With r2SCAN+rVV10, we obtain for a 6-atom Pd cluster on Al(111) (lowest heaped or upright form) a shortest Pd-Pd distance in the cluster of 2.67 Å, a minimum distance to surface Al atoms of 2.36 Å, a total Hirshfeld spin moment of the cluster of 0.0 μ_B and a cluster adhesion energy referenced to the unrelaxed gas-phase cluster in its supported shape (positive means bound) of 16.57 eV.